At the r²SCAN level, Sc₈As₃Se₄S in R3̄m shows a lightness in the CIE L*a*b* color space of 55, a redness (a*) of -2, a b* value of -8 and a C* value in CIELAB color space of 8.